butanal adsorbed on amorphous HfO2 with 6.7 OH per nm² (coverage 0.84 per nm², intact) was studied in r2SCAN+rVV10 (remark: not checked against measurements; one small patch, and a learned potential made the glass; a bond of the surface opens), where its adsorption energy (negative if bound) equals -1.23 eV. Within RPBE, atomic N adsorbed on bare TiN(111), ending in Ti (coverage 1.08 per nm²) (remark: the same calculation in r2SCAN+rVV10 missed its lab check; the slab's magnetism is unchecked) is found to have an adsorption energy (negative if bound) of -7.36 eV and an adsorption energy (against half a free N2 molecule) of -2.30 eV. atomic F adsorbed on Si(111), with one F on each top Si atom (coverage 0.87 per nm²) was studied in r2SCAN+rVV10 (remark: not checked against measurements; an idealized termination; a bond of the surface opens), where its adsorption energy (negative if bound) equals -3.55 eV and its adsorption energy (against half a free F2 molecule) equals -2.69 eV. Si2Cl6 adsorbed on Ge(100)-(2×1), with one Cl on each dimer atom (coverage 0.78 per nm², intact) was studied in ωB97M-V//r2SCAN+rVV10 (remark: not checked against measurements), where its adsorption energy (negative if bound) equals -0.46 eV. Within ωB97M-V//r2SCAN+rVV10, thiophene adsorbed on fluorinated α-Al2O3(0001), with 15.3 bridging F per nm² (coverage 0.73 per nm², intact) (remark: not checked against measurements) is found to have an adsorption energy (negative if bound) of -0.37 eV. SiF4/Mo(110), clean surface (coverage 0.89 per nm², intact) was studied in vdW-DF2 (remark: the same calculation in r2SCAN+rVV10 missed its lab check; at best metastable, as a reacted form is lower in r2SCAN+rVV10), where its adsorption energy (negative if bound) equals 0.04 eV. SiH4 adsorbate on a hydroxylated Y2O3(111) surface (bixbyite structure) with a bridging OH coverage of 3.1 per nm² (coverage 0.52 per nm², intact) was studied in RPA+rSE@PBEsol//r2SCAN+rVV10 (remark: not checked against measurements), where its adsorption energy (negative if bound) equals -0.76 eV. Within RPA@PBEsol//r2SCAN+rVV10, pyridine adsorbed on amorphous SiO2 with 4.1 Si-CH3 per nm² (coverage 0.69 per nm², intact) (remark: not checked against measurements; one small patch, and a learned potential made the glass) is found to have an adsorption energy (negative if bound) of -0.43 eV. atomic O adsorbed on fluorinated β-Ga2O3(010), with 2.9 terminal F and 8.7 bridging F per nm² (coverage 0.73 per nm²) was studied in ωB97M-V//r2SCAN+rVV10 (remark: not checked against measurements; the surface is metastable, as it has a lower form; a bond of the surface opens), where its adsorption energy (negative if bound) equals -1.33 eV and its adsorption energy (against half a free O2 molecule) equals 1.35 eV. the CH4 adsorbate on the Co/Si-terminated CoSi2(110) facet was studied in rev-vdW-DF2 (remark: this method missed its lab check), where its adsorption energy (negative if bound) equals -0.14 eV. SiMe3(NHSiMe3) adsorbed on bare anatase TiO2(101) (coverage 0.52 per nm², intact) was studied in RPBE-D3//r2SCAN+rVV10 (remark: not checked against measurements), where its adsorption energy (negative if bound) equals -1.09 eV. Within rev-vdW-DF2, C2H2 adsorbed on the Rh(111) surface (remark: this method missed its lab check) is found to have an adsorption energy (negative if bound) of -2.86 eV and a formation energy (against CH4(g) and H2(g)) of 1.65 eV. butanal adsorbed on bare Ru(0001) (coverage 0.99 per nm², intact) was studied in r2SCAN+rVV10 (remark: this method missed its lab check), where its adsorption energy (negative if bound) equals -1.67 eV. AlEt3 adsorbed on bare Cu(111) (coverage 1.14 per nm², intact) was studied in r2SCAN+rVV10 (remark: this method missed its lab check; counts from the monomer, though the vapour can be largely dimers), where its adsorption energy (negative if bound) equals -1.45 eV. Within rev-vdW-DF2, the MoCl3 adsorbate on a Mo/Si-terminated (110) slab of tetragonal MoSi2 (remark: this method missed its lab check) is found to have an adsorption energy (negative if bound) of -4.80 eV and a formation energy (against Mo(s), HCl(g) and H2(g)) of -3.71 eV. Within rev-vdW-DF2, PCl3 adsorbed on bare NiSi(010), in the setting Pnma, whose b is the shortest axis (coverage 0.89 per nm², intact) (remark: not checked against measurements; may include a relaxation of the slab itself; the thin slab distorts; the surface is metastable, as it has a lower form; at best metastable, as a reacted form is lower in r2SCAN+rVV10) is found to have an adsorption energy (negative if bound) of -2.11 eV. Within RPBE//rev-vdW-DF2, CH3OH adsorbed on the Pt(111) surface (remark: the same calculation in rev-vdW-DF2 missed its lab check) is found to have an adsorption energy (negative if bound) of 0.06 eV and a formation energy (against CH4(g), H2O(g) and H2(g)) of 1.34 eV. Within rev-vdW-DF2//r2SCAN+rVV10, C2H6/H/Si0.5Ge0.5(100)-(2×1) with 1 ML H, i.e. one H per surface dimer atom (coverage 0.82 per nm², intact) (remark: not checked against measurements; one random arrangement of the alloy) is found to have an adsorption energy (negative if bound) of -0.19 eV. Within RPBE//rev-vdW-DF2, SiH3I adsorbed on the (131) surface of C54-phase TiSi2 with mixed Si/Ti termination (lattice parameters a < b < c) (remark: the same calculation in rev-vdW-DF2 missed its lab check; some starts fell apart, so it may be short-lived) is found to have an adsorption energy (negative if bound) of -0.79 eV and a formation energy (against SiH4(g), HI(g) and H2(g)) of -1.41 eV. MoCl5 adsorbed on the (0001) face of β-Si3N4 carrying 6.0 × 10¹⁴ cm⁻² NH2 and 6.0 × 10¹⁴ cm⁻² NH (coverage 0.67 per nm², intact) was studied in rev-vdW-DF2//r2SCAN+rVV10 (remark: not checked against measurements; the gap nearly closes, so it's sensitive to the cell and method), where its adsorption energy (negative if bound) equals -1.31 eV. HexSH adsorbed on 4H-SiC(0001), with one OH on each top Si atom (coverage 0.56 per nm², intact) was studied in HSE06-D3//r2SCAN+rVV10 (remark: not checked against measurements; an idealized termination), where its adsorption energy (negative if bound) equals -0.63 eV.